formula & symmetry & system & functional & remark & result \\
\hline
MgYAg2 & P63/mmc & on the lattice of MgYCu2 & SOGGA11 & - & calculated band gap 0.00 eV \\
Cs₂InBiI₆ & R3̄ & - & HSE12s & - & calculated smallest direct gap 1.226 eV \\
Mg$_2$NiLi & #225 & - & MACE-MPA-0 (machine-learned potential) & - & longitudinal speed of sound in a polycrystal 5.433 km/s; transverse speed of sound in a polycrystal 3.080 km/s; elastic Debye temperature 403.7 K \\
C$_{22}$H$_{14}$N$_2$O$_2$S & #15 & +0.8% biaxial strain in the (100) plane & r2SCAN+D3(BJ) & - & energy relative to the unstrained cell 0.082 meV/atom; mean in-plane stress, positive in tension 0.153 GPa \\
Ti4N3 & Cmmm & - & HSE06 hybrid DFT & - & calculated band gap 0.00 eV \\
Hf$_2$OsIn & #123 & - & SG4 & without LO-TO splitting & highest zone-center phonon 161 cm-1 \\
distrontium divanadate (Sr$_2$V$_2$O$_7$) & #63 & - & r2SCAN meta-GGA & - & electron effective mass 1.10 m_e \\
MgSbS$_2$I & #12 & - & HSE06 hybrid DFT & - & density 4.381 g/cm³; mean distance to the nearest neighbour 2.585 Å; lattice constant a 13.15 Å; lattice constant b 3.925 Å; lattice constant c 9.915 Å; β of the conventional cell 92.76 ° \\